Q: What does transition-state theory on optB88-vdW//r2SCAN+rVV10 give for bis(ethylcyclopentadienyl)ruthenium adsorbed on a full inhibitor layer of CF3C2H4SH (bound by CF3C2H4SH → C3H4SF3* + ½ H2; 5.6 per nm²) on clean TiN (100) facet (A = 1.78 nm², P = 10 Pa) (remark: not checked against measurements; with estimated vibrations)?
A: The log10 of the equilibrium fractional coverage by the intact molecule, ignoring reactions (250 °C) is -6.2.

Q: What does HSE06-D3(BJ)//r2SCAN+rVV10 give for trichloro(cyclopentadienyl)hafnium adsorbed on a full inhibitor layer of butanethiol (bound by BuSH + OH* → C4H9S* + H2O; 3.3 per nm²) on a-HfO2 with an OH site density of 6.7 sites/nm² (simulation cell cross-section 1.19 nm²) (remark: not checked against measurements; includes a rearrangement of the surface; one patch of a glass that a learned potential made)?
A: The molecular adsorption energy (negative if bound) is -1.50 eV.

Task: estimate the transition-state theory on HSE06-D3(BJ)//r2SCAN+rVV10 result for the reaction Ru(tmm)(CO)3 → Ru(tmm)(CO)2* + CO (Ru(tmm)(CO)3 = tricarbonyl(trimethylenemethane)ruthenium) at a full inhibitor layer of (tert-butyl)(dimethylamino)dimethylsilane (bound by SiMe2(tBu)(NMe2) + H* → SiC6H15* + C2H7N; 0.7 per nm²) on SiOCH model surface of methylated a-SiO2 (2.8 Si-CH3/nm², 1.4 OH/nm²) (A = 1.45 nm², P = 10 Pa) (remark: not checked against measurements; a spectator ligand has slipped on or left its metal; from a constrained structure, not a true saddle; one patch of a glass that a learned potential made; the constraint may raise the top; the slab may have a lower form; the true top may be higher; with estimated vibrations).
Answer: Arrhenius activation energy of the reaction from the adsorbed state (250 °C) 2.39 eV, log10 of the rate constant of the reaction from the adsorbed state in s⁻¹ (250 °C) -9.9 and log10 of the reaction probability per collision (250 °C) -22.4

Task: estimate the transition-state theory on optB88-vdW//r2SCAN+rVV10 result for the reaction MoO2Cl2 → MoOCl2* + O* at a full inhibitor layer of aniline (bound by aniline → C6H6N* + ½ H2; 2.7 per nm²) on bare W(110) (1.48 nm² cell, gas at 10 Pa) (remark: not checked against measurements; a higher saddle may lie on the way; from a constrained structure, not a true saddle; other bonds change too; with estimated vibrations).
Answer: log10 of the reverse rate constant in s⁻¹ (400 °C) 12.1 and log10 of the forward rate per site in s⁻¹, ignoring the reverse reaction (400 °C) 4.2